Simulation summary

We ran vdW-DF-C09 on Co3Pt2Cu3Al8 (Pmm2, no. 25) (+1.2% biaxial strain in the (001) plane) and found that its density of states N(E) averaged over approximately E_F ± 0.4 eV is 0.397 states/eV per atom.
We ran r²SCAN on Fe3CoNi8 (P2/m, no. 10) (+1.5% biaxial strain in the (010) plane) and found that its density of states N(E) averaged over approximately E_F ± 0.4 eV is 0.533 states/eV per atom, its DOS spin polarization near E_F is -47.19 % and its maximum local spin moment is 3.100 μB.
When HfZrNb2O8 (P-4m2, no. 115) (-3% biaxial strain in the (001) plane) is calculated with GGA-PBEsol (remark: doubtful), the density of states N(E) averaged over approximately E_F ± 0.4 eV is 0.544 states/eV per atom.
When W2Mo5N7 (P-6m2, no. 187) is calculated with SCAN, the density of states N(E) averaged over approximately E_F ± 0.4 eV is 0.543 states/eV per atom.
When YFe3 (R-3m, no. 166) is calculated with DFT-LDA, the density of states N(E) averaged over approximately E_F ± 0.4 eV is 1.143 states/eV per atom and the DOS spin polarization near E_F is -22.96 %.
When Ta4WTi2C7 (Cm, no. 8) (-2.4% biaxial strain in the (001) plane, other dimensions held) is calculated with r²SCAN (remark: doubtful: the average over energy may be far from the value at the Fermi level itself, and can even change the other way), the density of states N(E) averaged over approximately E_F ± 0.4 eV is 0.290 states/eV per atom.
When NbW3Te8 (P-6m2, no. 187) is calculated with SCAN (remark: doubtful), the density of states N(E) averaged over approximately E_F ± 0.4 eV is 0.264 states/eV per atom.
We ran vdW-DF-C09 on Nb2S3Se (P3m1) (P3m1 order with 20% unlike pairs) (remark: doubtful) and found that its density of states N(E) averaged over approximately E_F ± 0.4 eV is 0.692 states/eV per atom.